Calculated properties

When hexagonal LiO (P63/mmc) (+0.75% uniaxial strain along [1-100]) is calculated with DFT-PBEsol, the median ħω of optical transitions is 9.263 eV, the strain energy E_s is 0.110 meV/atom and the uniaxial tensile stress (negative in compression) is 1.132 GPa.

We ran DFT-PBEsol on tetragonal AuCs5O2Se (P4/mmm, #123) (in the Cs5AuO2Te lattice) and found that its median ħω of optical transitions is 5.690 eV.